formula & symmetry & case & theory & remark & result \\
\hline
perovskite NaSbO$_3$ & - & - & AMSET (on r2SCAN's bands) & - & mobility of electrons in the photodiode 65.1 cm²/(V s); mobility of holes in the photodiode 2.8 cm²/(V s) \\
InYN$_2$ & #33 & - & AMSET (on r2SCAN's bands) & - & mobility of electrons in the photodiode 111.2 cm²/(V s); mobility of holes in the photodiode 1.5 cm²/(V s) \\
Ba2Pd(AsO4)2 & C2/m & - & AMSET (on r2SCAN's bands) & - & mobility of electrons in the photodiode 1.7 cm²/(V s); mobility of holes in the photodiode 0.6 cm²/(V s) \\
NaBO2 & R-3c & wavelength: 248, thickness: 2000, diameter: 50, bias: 3, gap: HSE06, bands: semilocal, hole mobility: 0.5 & AMSET (on r2SCAN's bands) & with an input set by hand & mobility of electrons in the photodiode 12.7 cm²/(V s) \\
BaTeS$_3$ & #62 & - & AMSET (on r2SCAN's bands) & - & mobility of electrons in the photodiode 5.0 cm²/(V s); mobility of holes in the photodiode 5.1 cm²/(V s) \\
anti-PbCl2-type Rb$_2$S & - & - & AMSET (on r2SCAN's bands) & - & mobility of electrons in the photodiode 25.8 cm²/(V s); mobility of holes in the photodiode 1.0 cm²/(V s) \\
rhombohedral YOF & R-3m & - & AMSET (on r2SCAN's bands) & - & mobility of electrons in the photodiode 14.2 cm²/(V s); mobility of holes in the photodiode 5.0 cm²/(V s) \\
KScS$_2$O$_8$ & #12 & wavelength: 160, thickness: 2000, diameter: 80, bias: 5, gap: HSE06, bands: semilocal & AMSET (on r2SCAN's bands) & - & mobility of electrons in the photodiode 1.4 cm²/(V s); mobility of holes in the photodiode 1.2 cm²/(V s) \\
MgBa$_3$Sb$_2$O$_9$ & #194 & - & AMSET (on r2SCAN's bands) & - & mobility of electrons in the photodiode 35.5 cm²/(V s); mobility of holes in the photodiode 3.5 cm²/(V s) \\
ZnBa$_2$O$_3$ & #15 & - & AMSET (on r2SCAN's bands) & - & mobility of electrons in the photodiode 46.6 cm²/(V s); mobility of holes in the photodiode 2.3 cm²/(V s) \\
Sb4(P2Se6)3 & P21/c & - & AMSET (on r2SCAN's bands) & - & mobility of electrons in the photodiode 6.3 cm²/(V s); mobility of holes in the photodiode 2.6 cm²/(V s) \\
FeAsS & #14 & - & AMSET (on r2SCAN's bands) & - & mobility of electrons in the photodiode 23.5 cm²/(V s); mobility of holes in the photodiode 27.8 cm²/(V s) \\
Ca3Ga3N5 & P-1 & - & AMSET (on r2SCAN's bands) & - & mobility of electrons in the photodiode 151.4 cm²/(V s); mobility of holes in the photodiode 12.2 cm²/(V s) \\
HfRb$_2$S$_4$ & #61 & - & AMSET (on r2SCAN's bands) & - & mobility of electrons in the photodiode 1.3 cm²/(V s); mobility of holes in the photodiode 5.0 cm²/(V s) \\
Ba2P2Se6 & P21/c & - & AMSET (on r2SCAN's bands) & - & mobility of electrons in the photodiode 4.9 cm²/(V s); mobility of holes in the photodiode 2.7 cm²/(V s) \\
HfMgO$_3$ & #161 & - & AMSET (on r2SCAN's bands) & - & mobility of electrons in the photodiode 12.1 cm²/(V s); mobility of holes in the photodiode 6.4 cm²/(V s) \\